formula	symmetry	case	theory	result
gamma-InSe	#160	T/K = 600	r²SCAN+rVV10	κ-weighted median phonon group velocity for transport along the most conductive direction 1.4 km s⁻¹; median lifetime of heat-carrying phonons along the direction of highest thermal conductivity 18 ps
AgF5Fe	#15	T/K = 300	r²SCAN+U	κ-weighted median phonon group velocity for transport along the most conductive direction 1.8 km s⁻¹; median lifetime of heat-carrying phonons along the direction of highest thermal conductivity 1.4 ps
HfZrS6	Pm	at 300 K	r²SCAN+rVV10	κ-weighted median phonon group velocity for transport along the most conductive direction 2.7 km s⁻¹; median lifetime of heat-carrying phonons along the direction of highest thermal conductivity 27 ps
CsO8P2Sb	#147	T/K = 600	DFT-r2SCAN	median phonon group velocity (heat-carrying modes, minimum-κ direction) 1.5 km s⁻¹; median lifetime of heat-carrying phonons along the direction of lowest thermal conductivity 4.0 ps
orpiment (As2S3)	P21/c	at 600 K	r²SCAN+rVV10	κ-weighted median phonon group velocity for transport along the most conductive direction 1.9 km s⁻¹; median lifetime of heat-carrying phonons along the direction of highest thermal conductivity 4.8 ps
Mn2S6Te	#12	T/K = 300	r²SCAN+rVV10	κ-weighted median phonon group velocity for transport along the most conductive direction 2.6 km s⁻¹; median lifetime of heat-carrying phonons along the direction of highest thermal conductivity 11 ps
InGeTe3	P-31m	at 600 K	r²SCAN+rVV10	median phonon group velocity (heat-carrying modes, minimum-κ direction) 1.1 km s⁻¹; median lifetime of heat-carrying phonons along the direction of lowest thermal conductivity 24 ps
INZr	#166	T/K = 300	r²SCAN+rVV10	median phonon group velocity (heat-carrying modes, minimum-κ direction) 1.7 km s⁻¹; median lifetime of heat-carrying phonons along the direction of lowest thermal conductivity 150 ps
Bi2Ge2Te5	R3m	at 300 K	r²SCAN+rVV10	κ-weighted median phonon group velocity for transport along the most conductive direction 0.91 km s⁻¹; median lifetime of heat-carrying phonons along the direction of highest thermal conductivity 12 ps
AsBiSe2Te	#160	T/K = 300	r²SCAN+rVV10	κ-weighted median phonon group velocity for transport along the most conductive direction 1.3 km s⁻¹; median lifetime of heat-carrying phonons along the direction of highest thermal conductivity 10 ps
GePtSe4	#12	T/K = 600	r²SCAN+rVV10	κ-weighted median phonon group velocity for transport along the most conductive direction 2.0 km s⁻¹; median lifetime of heat-carrying phonons along the direction of highest thermal conductivity 12 ps
AuO	C2/c	at 600 K	DFT-r2SCAN	median phonon group velocity (heat-carrying modes, minimum-κ direction) 0.98 km s⁻¹; median lifetime of heat-carrying phonons along the direction of lowest thermal conductivity 11 ps